We ran r2SCAN+rVV10 on a surface Si atom (bonded to 3 Si, and to C of the adsorbate; 0.5 Å below the adsorbate-free surface's top heavy atom) beside intact adsorbed CO on unpassivated silicon (100) in the p(2×2) tilted-dimer structure (coverage 0.85 per nm²) and found that its smallest bond length d(Si–Si) is 2.39 Å, its upper end of the Si–Si bond-length range is 2.43 Å and its d(Si–C_ads) is 1.85 Å.